Ti3Co3RuAl (C2221, #20) was studied in DFT-PBEsol, where its energy of mixing from Ti3Ru4Al and Ti3Co4Al in the I4/mmm structure equals 8.843 meV/atom, its Poisson's ratio (Hill average) equals 0.315, its longitudinal speed of sound in a polycrystal equals 6.318 km/s, its transverse speed of sound in a polycrystal equals 3.286 km/s and its elastic Debye temperature equals 467.9 K.